DFT results

The band of the O-H stretch of weakly hydrogen-bonded OH bonded to Si (the lower in wavenumber of 2 such; one mode per cell) at the reacting site after the step O-H* + BCl3 → O-BCl2* + HCl on α-cristobalite SiO2(101) surface with 4.9 single silanol groups per nm² (1.6 nm² surface cell) was studied in rev-vdW-DF2 (remark: the product may have lower forms), where its average interatomic distance in the bonds that stretch equals 0.979 angstrom.